Calculated properties

Li3Tl [Fm-3m], at 4.5 GPa by DFT-r2SCAN => lowest optical phonon frequency at Γ (imaginary shown as negative) 224.4 1/cm
GaAlAsSb [Pmm2], at 1.5 GPa by DFT-PBEsol => lowest optical phonon frequency at Γ (imaginary shown as negative) 58.01 1/cm, κl,avg (300 K) 28.44 W/mK, lattice thermal conductivity (κxx + κyy + κzz)/3 at 300 K with one isotope per element 28.87 W/mK
SnGe9Si2 [P3m1] by PET-MAD-S 1.6 (machine-learned potential) => lowest optical phonon frequency at Γ (imaginary shown as negative) 35.09 1/cm
ScPtRhIn [F-43m] by DFT-PBEsol => lowest optical phonon frequency at Γ (imaginary shown as negative) 106.8 1/cm
YNiLiSi2 [I-4m2] by MACE-MPA-0 (machine-learned potential) => lowest optical phonon frequency at Γ (imaginary shown as negative) 139.1 1/cm
NiSnP [F-43m] by SOGGA11 => lowest optical phonon frequency at Γ (imaginary shown as negative) 144.0 1/cm
TaNb3Ni2 [Amm2], (100) in-plane biaxial strain of -2.4% by PET-MAD-S 1.6 (machine-learned potential) => lowest optical phonon frequency at Γ (imaginary shown as negative) 108.0 1/cm
NbRh2 [Fd-3m] by DFT-PBEsol => lowest optical phonon frequency at Γ (imaginary shown as negative) -121.6 1/cm